DFT results

According to r2SCAN meta-GGA, SrGaSi [Pmna] (2 + 2 superlattice) has an average nearest-neighbor distance around Ga (CN = 3) of 2.500 Å.